Calculated properties

| Formula | Space group | Method | Result |
|---|---|---|---|
| Ba2Zn3AlSn4 | P-4m2 | DFT (r2SCAN) | average net Bader charge per Ba atom 1.26 e; average net Bader charge per Zn atom -0.10 e; average net Bader charge per Al atom 0.83 e; average net Bader charge per Sn atom -0.76 e |
| orthorhombic Er$_{2}$ZrS$_{5}$ | Pnma | DFT (r2SCAN) | average net Bader charge per Er atom 1.98 e; average net Bader charge per Zr atom 2.18 e; average net Bader charge per S atom -1.23 e |
| orthorhombic Er$_{2}$Ru$_{3}$Si$_{5}$ | Ibam | DFT (r2SCAN) | average net Bader charge per Er atom 1.66 e; average net Bader charge per Ru atom -1.20 e; average net Bader charge per Si atom 0.06 e |
| tetragonal Ba$_{2}$CeNbO$_{6}$ | I4/m | r2SCAN+U | average net Bader charge per Ba atom 1.58 e; average net Bader charge per Ce atom 2.08 e; average net Bader charge per Nb atom 2.87 e; average net Bader charge per O atom -1.35 e |
| Tm5Re2O12 | C2/m | DFT (r2SCAN) | average net Bader charge per Tm atom 2.22 e; average net Bader charge per Re atom 2.29 e; average net Bader charge per O atom -1.31 e |
| triclinic Cu$_{2}$Co$_{3}$O$_{8}$ | P-1 | r2SCAN+U | average net Bader charge per Cu atom 1.40 e; average net Bader charge per Co atom 1.57 e; average net Bader charge per O atom -0.94 e |
| monoclinic In$_{7}$Sn$_{5}$Bi | Cm | DFT (r2SCAN) | average net Bader charge per In atom 0.09 e; average net Bader charge per Sn atom -0.08 e; average net Bader charge per Bi atom -0.23 e |
| Ag5Al3 | Fmm2 | DFT (r2SCAN) | average net Bader charge per Ag atom -0.52 e; average net Bader charge per Al atom 0.87 e |
| Sr2Pt3O8 | C2/m | DFT (r2SCAN) | average net Bader charge per Sr atom 1.65 e; average net Bader charge per Pt atom 1.57 e; average net Bader charge per O atom -1.00 e |
| monoclinic Na$_{3}$Tl$_{2}$RuO$_{6}$ | C2/m | DFT (r2SCAN) | average net Bader charge per Na atom 0.87 e; average net Bader charge per Tl atom 1.23 e; average net Bader charge per Ru atom 1.78 e; average net Bader charge per O atom -1.14 e |
| orthorhombic Cs$_{2}$ScInTe$_{4}$ | Fddd | r2SCAN+rVV10 | average net Bader charge per Cs atom 0.80 e; average net Bader charge per Sc atom 1.62 e; average net Bader charge per In atom 0.74 e; average net Bader charge per Te atom -0.99 e |
| monoclinic RbHgZnF$_{6}$ | C2/m | DFT (r2SCAN) | average net Bader charge per Rb atom 0.94 e; average net Bader charge per Hg atom 1.52 e; average net Bader charge per Zn atom 1.62 e; average net Bader charge per F atom -0.68 e |
| Rh2SnSb | Pmn21 | DFT (r2SCAN) | average net Bader charge per Rh atom -0.58 e; average net Bader charge per Sn atom 0.67 e; average net Bader charge per Sb atom 0.48 e |
| tetragonal Ca$_{2}$MnIr$_{4}$Ge$_{3}$ | P-4m2 | DFT (r2SCAN) | average net Bader charge per Ca atom 1.44 e; average net Bader charge per Mn atom 0.77 e; average net Bader charge per Ir atom -1.14 e; average net Bader charge per Ge atom 0.30 e |
| orthorhombic Sc$_{2}$Zr | Cmcm | DFT (r2SCAN) | average net Bader charge per Sc atom 0.97 e; average net Bader charge per Zr atom -1.94 e |
| Ba3ScSn2O9 | P-3m1 | DFT (r2SCAN) | average net Bader charge per Ba atom 1.58 e; average net Bader charge per Sc atom 2.10 e; average net Bader charge per Sn atom 2.57 e; average net Bader charge per O atom -1.33 e |